DFT results

Q: What does r2SCAN meta-GGA give for Pd7CuSb2 (I4/mmm, No. 139)?
A: The states at the Fermi level per eV per atom of its element (Pd 4d) is 0.24, the states at the Fermi level per eV per atom of its element (Cu 3d) is 0.25, the states at the Fermi level per eV per atom of its element (Sb 5s) is 0.059 and the states at the Fermi level per eV per atom of its element (Sb 5p) is 0.42.

Q: What does r2SCAN meta-GGA give for Pa3Ru2RhGa3 (P-62m, No. 189)?
A: The states at the Fermi level per eV per atom of its element (Pa 6d) is 0.43, the states at the Fermi level per eV per atom of its element (Pa 5f) is 0.97, the states at the Fermi level per eV per atom of its element (Ru 4d) is 0.34, the states at the Fermi level per eV per atom of its element (Rh 4d) is 0.21, the states at the Fermi level per eV per atom of its element (Ga 4s) is 0.021 and the states at the Fermi level per eV per atom of its element (Ga 4p) is 0.27.

Task: estimate the r2SCAN meta-GGA result for CeAu3Al7 (R-3c, No. 167).
Answer: states at the Fermi level per eV per atom of its element (Ce 5d) 0.29, states at the Fermi level per eV per atom of its element (Ce 4f) 1.09, states at the Fermi level per eV per atom of its element (Au 5d) 0.034 and states at the Fermi level per eV per atom of its element (Al 3p) 0.14

Q: What does r2SCAN meta-GGA give for TiTa2Nb3 (C2/m, No. 12)?
A: The states at the Fermi level per eV per atom of its element (Ti 3d) is 1.72, the states at the Fermi level per eV per atom of its element (Ta 5d) is 1.22 and the states at the Fermi level per eV per atom of its element (Nb 4d) is 1.16.

Task: estimate the r2SCAN meta-GGA result for Sc2AuZn (P4/mmm, No. 123).
Answer: states at the Fermi level per eV per atom of its element (Sc 3d) 0.49, states at the Fermi level per eV per atom of its element (Au 5d) 0.071 and states at the Fermi level per eV per atom of its element (Zn 3d) 0.007

Q: What does r2SCAN meta-GGA give for ZrCoAl4 (Pmma, No. 51)?
A: The states at the Fermi level per eV per atom of its element (Zr 4d) is 1.65, the states at the Fermi level per eV per atom of its element (Co 3d) is 0.97 and the states at the Fermi level per eV per atom of its element (Al 3p) is 0.19.

Task: estimate the r2SCAN meta-GGA result for LaNiIrGe2 (P4/nmm, No. 129).
Answer: states at the Fermi level per eV per atom of its element (La 5d) 0.50, states at the Fermi level per eV per atom of its element (La 4f) 0.057, states at the Fermi level per eV per atom of its element (Ni 3d) 0.38, states at the Fermi level per eV per atom of its element (Ir 5d) 0.27, states at the Fermi level per eV per atom of its element (Ge 4s) 0.031 and states at the Fermi level per eV per atom of its element (Ge 4p) 0.22

Task: estimate the r2SCAN meta-GGA result for Cu2Au8Ga (C2/m, No. 12).
Answer: states at the Fermi level per eV per atom of its element (Cu 3d) 0.11, states at the Fermi level per eV per atom of its element (Au 5d) 0.079, states at the Fermi level per eV per atom of its element (Ga 4s) 0.15 and states at the Fermi level per eV per atom of its element (Ga 4p) 0.39

Task: estimate the r2SCAN meta-GGA result for Pd5InS (P4/mmm, No. 123).
Answer: states at the Fermi level per eV per atom of its element (Pd 4d) 0.38, states at the Fermi level per eV per atom of its element (In 5s) 0.049, states at the Fermi level per eV per atom of its element (In 5p) 0.22 and states at the Fermi level per eV per atom of its element (S 3p) 0.60

Q: What does r2SCAN+U give for AgCuCo2F8 (Cmmm)?
A: The states at the Fermi level per eV per atom of its element (Ag 4d) is 1.04, the states at the Fermi level per eV per atom of its element (Cu 3d) is 1.44, the states at the Fermi level per eV per atom of its element (Co 3d) is 0.080 and the states at the Fermi level per eV per atom of its element (F 2p) is 0.15.

Task: estimate the r2SCAN meta-GGA result for V2Ir3Al (P4/mmm, No. 123).
Answer: states at the Fermi level per eV per atom of its element (V 3d) 1.09, states at the Fermi level per eV per atom of its element (Ir 5d) 0.30 and states at the Fermi level per eV per atom of its element (Al 3p) 0.068

Task: estimate the r2SCAN meta-GGA result for Sc4NiIr2 (R-3m, No. 166).
Answer: states at the Fermi level per eV per atom of its element (Sc 3d) 0.48, states at the Fermi level per eV per atom of its element (Ni 3d) 0.13 and states at the Fermi level per eV per atom of its element (Ir 5d) 0.13